G₀W₀@r²SCAN predicts that δ-TaN in Fm-3m has a τe at 2 eV (G₀W₀) of 5.7 fs, a G0W0 electron inelastic mean free path at 2 eV of 3.9 nm, a G0W0 electron inelastic mean free path at 5 eV of 1.4 nm, an inelastic lifetime τ of 2 eV holes in the G0W0 approximation of 7.5 fs and a hole λ_inel (2 eV, G₀W₀) of 8.4 nm.